Computed values

We ran PET-OMAD-S (machine-learned potential) on Ag2 As1 Mg2 Sb1 (P-4m2, tetragonal) and found that its formation energy referenced to the F-43m phases of MgAgSb and MgAgAs is 9.423 meV per atom.